First-principles data

Within DD-PBE0 on HSE06 geometries, Nb replacing Zr paired with N replacing O (Nb_Zr–N_O) in monoclinic ZrO2 [P21/c] (charge +1, spin 1/2, on the O site with 3 Zr at a mean 2.09 Å, about C1 symmetry, nucleus: Zr with 6 O at 2.06 to 2.25 Å and 1 N at 2.19 Å, 2.19 Å from the atom with the most spin) (remark: this charge is never the stable one) is found to have a net spin on the atom (in its Voronoi cell) of 0.002 electrons.

Within DD-r2SCAN, Tc replacing Ti (Tc_Ti) in rutile TiO2 (total spin moment of 3 μB in the -2 charge state and 4 μB in the -3 charge state) (remark: depends on the cell's size; from an extrapolated curve; such values missed their lab check) is found to have a relaxation energy (charge -2, from the geometry of charge -3) of 0.73 eV and a Huang Rhys factor (charge -2, from the geometry of charge -3) of 15.

An O atom (neighbours Ga at 1.81 Å (which has 4 O), Ga at 1.82 Å (4 O), Zn at 2.07 Å (4 O); 3.41 Å from the defect) at an O vacancy (charge 0; the missing O was bonded to 2 Ga and 1 Zn; nearest metals Ga at 1.2 Å, Ga at 1.6 Å, Zn at 2.5 Å, Ga at 3.1 Å and Ga at 3.3 Å) in amorphous ternary oxide containing gallium and zinc in a mole ratio of 5 to 1 was studied in r2SCAN (remark: such values missed their lab check; a learned potential made the glass), where its quadrupole coupling C_Q of ¹⁷O equals -5.54 MHz and its field-gradient asymmetry η equals 0.68.

Ir-substituting Zr at the [001] symmetric tilt Σ5 (310) grain boundary in CsCl-type IrAl (solute coverage of one atom per 0.85 nm²) was studied in PBEsol (remark: not checked against measurements), where its segregation energy from a substitutional site in bulk IrAl (negative if bound) (most stable site) equals -2.71 eV.

Within DD-PBE0 on HSE06 geometries, an interstitial H atom paired with Zr replacing Al (H_i–Zr_Al) in AlN (charge -1, spin 1/2, about Cs symmetry, nucleus: N with 4 Al at 1.83 to 1.92 Å, 3.63 Å from the atom with the most spin) is found to have an isotropic ¹⁴N hyperfine coupling a of 10.5 MHz, an axial ¹⁴N hyperfine coupling b (A∥ = a + 2b) of 0.86 MHz, a quadrupole coupling eQVzz/h of ¹⁴N of -0.81 MHz and a net spin on the atom (in its Voronoi cell) of 0.021 electrons.

One impact of a neutral 25 eV Ar atom on TiN(111), with a full layer of O in the places of the next N (incident along the normal, on a line that passes 0.46 Å from O 0.9 Å above the top and 1.34 Å from Ti at the top, slab at 0 K, depths below the host's highest atom, negative above it) was studied in r2SCAN molecular dynamics (remark: one trajectory, not a mean), where its kinetic energy of the slab (at 210.9 fs) equals 8.90 eV and its kinetic energy of the slab (at 253 fs) equals 6.81 eV.

Within PBEsol, the band of the bend of OH bonded to Hf and Si (one mode per cell) at the reacting site before the step O-HfCl3* + MeNH2 → O-HfCl2(NHMe)* + HCl (earlier: HfCl4 binds at O-H and loses Cl as HCl) on α-cristobalite SiO2(101) surface with 4.9 single silanol groups per nm² (1.6 nm² surface cell) (remark: not checked against measurements) is found to have an infrared intensity (per cell, field normal to the surface) of 110 km/mol.

outward diffusion of O at the Si/Ti-terminated TiSi(210) surface (axes b < c < a, the most weakly bound atom of an adsorbed layer of 10.3 O atoms/nm² (10 per cell), with the others left on the surface, from its most stable site 2.15 to 4.3 Å deep to that up to 2.15 Å deep) was studied in BEEF-vdW + harmonic transition-state theory on rescaled rev-vdW-DF2 geometries and vibrations (remark: not checked against measurements), where its log10 of the rate constant in s⁻¹ (200 °C) equals 6.6, its log10 of the rate constant in s⁻¹ (300 °C) equals 7.7 and its log10 of the rate constant in s⁻¹ (400 °C) equals 8.4.